Simulation summary

| Formula | Case | Functional | Remark | Zero-point vibrational energy (ZPVE) correction to the forward barrier height, with H [eV] | ΔZPE of the forward barrier for D [eV] | ΔZPE‡_rev (H) [eV] | Zero-point shift of the backward barrier, ²H [eV] | ΔE_ZPE (reaction, H) [eV] | ZPE correction to the reaction energy (D) [eV] |
|---|---|---|---|---|---|---|---|---|---|
| Si dangling bond backed by two C and one N near the nitrided SiO2/4H-SiC(11-20) interface | 0.6 Å into the 4H-SiC from interface 1, total charge +1, reaction: Si-H + H in a bond of the channel → bare Si + H2 | r2SCAN | one path at one site in one model; the bonds that change differ from those named; only H's modes are counted; the same calculation in HSE06 missed its lab check | -0.107 | -0.075 | 0.004 | 0.003 | -0.111 | -0.078 |
| a Si dangling bond (backed by three Si) near the interface of HfO2/SiO2 on Si(001) (model 2) | 0.6 Å into the Si from interface 1, the upper (001) face of Si against SiO2, total charge 0, reaction: Si• + H2 → Si-H + H | r2SCAN | one path at one site in one model; the end is hardly a minimum; the products have a lower arrangement; only H's modes are counted; the same calculation in HSE06 missed its lab check | -0.120 | -0.085 | -0.018 | -0.013 | -0.103 | -0.073 |
| SiO2 on strained Si0.75Ge0.25(001), lattice-matched in-plane to Si | Si dangling bond (backed by two Si and one Ge, a model of the Pb1 centre) near the interface, 1.0 Å into the Si0.75Ge0.25 from interface 1, total charge +1, reaction: Si-H + H in a bond of the channel → bare Si + H2 | r2SCAN | one path at one site in one model; an end point may not be fully relaxed; the reactants have a lower arrangement; only H's modes are counted; the same calculation in HSE06 missed its lab check | -0.070 | -0.050 | -0.033 | -0.023 | -0.037 | -0.026 |